Calculated properties

DFT-HSE06 gives neutral Ga on the Y site in Y2Cu2Ga in C2/m (35-atom host supercell) a density of states N(E) averaged over approximately E_F ± 0.4 eV of 0.522 states/eV per atom. DFT-r2SCAN predicts that SrPt2Si in P6_222 has a volume per atom of 20.3 A^3/atom. HSE06+D3(BJ) predicts that a two-dimensional structure of WMo2S3Te3 in Cm (1L) (remark: doubtful: it includes the strain energy of another functional's geometry) has an enthalpy of formation of -0.40 eV per atom. DFT-HSE06 predicts that the MgSnN2(100) surface in Pna2_1 (film thickness 5.9 Å) has an ionisation energy of 5.48 eV. DFT (LDA) gives Y4Ir2Pd in R-3m a calculated E_g of 0.00 eV. MGGAC predicts that FeIr2 in P-3m1 has a net magnetization of 1.04 Bohr magnetons per atom. SevenNet-l3i5+D3(BJ) (machine-learned potential) predicts that ordered Ta1.5Nb0.5O3 in P-1 has an alloy formation enthalpy from the R-3 parent compounds Nb2O3 and Ta2O3 of -24.60 meV per atom. DFT-r2SCAN gives a neutral Rh-site vacancy in a sheet of BiRhBr6 (relative to the pure elements, supercell of 32 atoms) an energy of formation of 3.66 eV. mBEEF gives the CaPd2GaGe(100) surface in P4/nmm (film thickness 8.3 Å) a WF of 3.92 eV. DFT-r2SCAN gives a neutral S-site vacancy (site 3 of 6) in CdZn3S3Se in P3m1 (relative to the pure elements, supercell of 48 atoms) an energy of formation of 3.78 eV. DFT-HSE06 gives a neutral K interstitial in KMnSbCl6 in P312 (27-atom cell, from the pure elements) (remark: doubtful: it includes the strain energy of another functional's geometry) an energy of formation of -0.71 eV. MACE-MPA-0 (machine-learned potential) gives FeSN in Pmn2_1 a VRH shear modulus G of 75.69 GPa, a Hill Young's modulus E_H of 194.5 GPa, a highest Γ-point phonon frequency of the simulation cell of 532.5 1/cm, a Hill-averaged Poisson ratio of 0.285, a longitudinal sound speed in the polycrystalline material of 6.761 km s⁻¹ and a speed of sound (shear waves, polycrystal) of 3.708 km s⁻¹. DFT-HSE06 gives substitutional Sc on the Np site in a sheet of NpSeO5 (1/4 substitution) a calculated widest band gap in the vicinity of the Fermi level of 2.487 eV, a calculated gap between the highest occupied and lowest unoccupied levels of 2.487 eV, a total spin moment m_s of the cell of 0.000 μ_B and a maximum site-projected spin moment of 0.000 μ_B. DFT-r2SCAN gives Co substituting for Fe in Rh2O3(II)-type Fe2O3 in Pbcn (1 in 16) a lattice parameter along the a axis of 7.437 Å, a b lattice parameter of 5.080 Å, a lattice constant c of 5.233 Å, an avg. dopant–NN distance (6 neighbors) of 1.942 Å and a volumetric strain based on volume per atom of -1.375 %. HISS predicts that Ca8Pt5Au in I-4 has a density of states N(E) averaged over approximately E_F ± 0.4 eV of 0.341 states/eV per atom. DFT-r2SCAN gives a slab model of the (110) surface of MgPtIn (thickness ≈ 11 Å) a WF of 4.05 eV.